Computed values

According to TASK, an O vacancy next to 2 substitutional N on 2 neighboring O sites, near the interface of amorphous La₂O₃ on amorphous SiO₂ (0.5 Å into the amorphous La2O3 from interface 1) (remark: one site in one model; a metastable level in HSE06; the same calculation in HSE06 missed its lab check) has a thermodynamic charge-state transition energy (+1/0) measured from the valence band top of amorphous La₂O₃ of 0.42 eV.